Simulation summary

Sr2NiCuP2 [P-6m2], (11-20)-oriented surface, 7.9 Å thin film by DFT-PBEsol -> density of states within about 0.2 eV of the Fermi level 0.626 states/eV per atom